DFT results

pristine Mo(110), reaction IMe → C5H7N2* + H* (by C-H scission; IMe = 1,3-dimethylimidazol-2-ylidene), A = 1.12 nm² per cell
functional: r²SCAN+rVV10
dTS(C–H) of the bond cleaved in the reaction: 1.51 Å
lower bound on the imaginary frequency along the reaction coordinate at the transition state: 1052 cm-1
zero-point energy correction to the transition-state energy relative to the separated reactants: -0.22 eV

clean (100)-oriented TiN surface, reaction InCp → C5H4In* + H* (by C-H scission, on the surface's metal atoms; InCp = (cyclopentadienyl)indium), A = 1.16 nm² per cell
functional: r²SCAN+rVV10
remark: its electronic state is in doubt
dTS(C–H) of the bond cleaved in the reaction: 1.66 Å
lower bound on the imaginary frequency along the reaction coordinate at the transition state: 827 cm-1

H-covered Si(110) surface, apart from the reacting sites, reaction CH3* + H* → CH4(g) (recombinative desorption) at two top atoms that surface each other across a trough (Ge-CH3 and Ge-H), A = 1.25 nm² per surface cell
functional: r²SCAN+rVV10
transition-state interatomic distance of the C–H bond made in the reaction: 1.35 Å
TS bond length of the Ge–C bond that is cleaved: 2.27 Å
TS bond length of the Ge–H bond that is cleaved: 2.02 Å
νi(TS), lower bound: 1225 cm-1

pristine W(110), reaction thiophene → C4H3S* + H* (by C-H scission), A = 1.13 nm² per cell
functional: r²SCAN+rVV10
dTS(C–H) of the bond cleaved in the reaction: 1.56 Å
lower bound on the imaginary frequency along the reaction coordinate at the transition state: 1191 cm-1

pristine Cu(111), reaction Hthd → C11H19O2* + H* (by C-H scission; Hthd = 2,2,6,6-tetramethyl-3,5-heptanedione (enol)), A = 1.48 nm² per cell
functional: r²SCAN+rVV10
dTS(C–H) of the bond cleaved in the reaction: 1.78 Å
lower bound on the imaginary frequency along the reaction coordinate at the transition state: 811 cm-1

Si(110) surface with each topmost Si atom bonded to one H atom, etch step (*Si)(*SiH)2SiH + CF3(g) → (*Si)(*SiH)2Si• + CHF3(g) (CF3• taking H), simulation cell of 1.25 nm²
functional: r²SCAN+rVV10
C-H distance at the transition state (a bond that the reaction forms): 1.88 Å
scissile Si–H bond length in the transition structure: 1.55 Å

pristine Ru(0001), reaction PhCOOH → C7H5O2* + H* (by C-H scission; PhCOOH = benzoic acid), A = 1.01 nm² per cell
functional: r²SCAN+rVV10
dTS(C–H) of the bond cleaved in the reaction: 1.67 Å
lower bound on the imaginary frequency along the reaction coordinate at the transition state: 913 cm-1

H-covered GaN(0001)-2×2 with N adatoms, reaction CH3(g) + H* → CH4(g) (abstraction by a radical) at a surface N adatom, 1.05 nm² cell
functional: r²SCAN+rVV10
transition-state interatomic distance of the C–H bond made in the reaction: 1.28 Å
TS bond length of the N–H bond that is cleaved: 1.30 Å
νi(TS), lower bound: 1363 cm-1